A (10-10)-oriented surface of TiAl2 (#194) (thickness t = 13.2 Å) was studied in HSEsol, where its theoretical E_gap equals 0.0 eV.

Within PBEsol, chlorine replacing oxygen (Cl_O) (site 4 of 4) in RbSO4F (#2) (site fraction 1/16) is found to have a cell spin magnetic moment of 1 μB and a maximum spin magnetic moment on a single atom of 0.464 μB.

Within DD-PBE0, neutral interstitial copper (Cu_i) in CsAgO (#139) (36-atom supercell) is found to have a theoretical maximum gap around the Fermi energy of 1.799 eV, a theoretical energy separation between the highest filled and lowest empty states of 1.799 eV, a cell spin magnetic moment of 1 μB and a maximum spin magnetic moment on a single atom of 0.197 μB.

inverse Heusler Mn2CoAl (#216) was studied in PBE0 (remark: doubtful), where its theoretical maximum gap around the Fermi energy equals 0.711 eV, its theoretical energy separation between the highest filled and lowest empty states equals 0.711 eV and its maximum spin magnetic moment on a single atom equals 3.710 μB.

Within r2SCAN, Y3PtPd2In3 (#189) is found to have an electronic density of states near the Fermi level (within about 0.2 eV) of 0.718 states/eV per atom.

A film with its surfaces parallel to the (110) planes of V5Cr3 (≈8 Å thick, Cr → Mo substitution at the outermost Cr sites) was studied in LDA (remark: doubtful), where its electronic density of states near the Fermi level (within about 0.2 eV) equals 0.827 states/eV per atom.

Tungsten replacing zirconium (W_Zr) in Zr2Si (#140) (site fraction 1/16) was studied in HSE06 (remark: doubtful: it includes the strain energy of another functional's geometry), where its substitutional energy equals 1.2 eV.

Barium replacing strontium (Ba_Sr) in SrPd4Si (#51) (site fraction 1/4) was studied in MS0, where its electronic density of states near the Fermi level (within about 0.4 eV) equals 0.340 states/eV per atom.

Al2NP (#160) was studied in PBEsol, where its Voigt–Reuss–Hill shear modulus equals 53.48 GPa, its Hill-averaged Young's modulus equals 138.7 GPa, its elastic tensor component C11 equals 181.4 GPa, its elastic tensor component C12 equals 66.23 GPa, its elastic tensor component C13 equals 68.76 GPa and its elastic tensor component C33 equals 270.4 GPa.

Within SevenNet-0 (machine-learned potential), W6Ni7 (#166) is found to have a bulk modulus B of 289 GPa.

A neutral titanium vacancy (V_Ti) (site 1 of 2) in TiTaC (#160) (vs. pure elements, 24 atoms/cell) was studied in rMS-RPBEl (remark: doubtful: it includes the strain energy of another functional's geometry), where its formation energy E_f equals 4.2 eV.

Molybdenum replacing tungsten (Mo_W) in WO3 (#57) (site fraction 1/8) was studied in HSE06, where its theoretical maximum gap around the Fermi energy equals 2.640 eV and its theoretical energy separation between the highest filled and lowest empty states equals 2.640 eV. Measurements on WO3 (P21/c) find a band gap of 2.7 eV (n-type).